EAM (force field) run on tetragonal Ag1 Pt1 [P4/nmm], superlattice period 2 + 2 finished: volume = 15.8 Å^3/atom
LDA run on tetragonal Br1 Cl3 F4 Rb2 Sc2 [I4mm] finished: volume = 22.1 Å^3/atom